Simulation summary

formula, system, method, remark, adsorption energy (negative if bound) [eV]
CH3 adsorbed on Mo(110) precovered with 2.3 (Cp) per nm², 1.75 nm² cell, RPBE//rev-vdW-DF2, the same calculation in rev-vdW-DF2 missed its lab check on clean surfaces, -1.78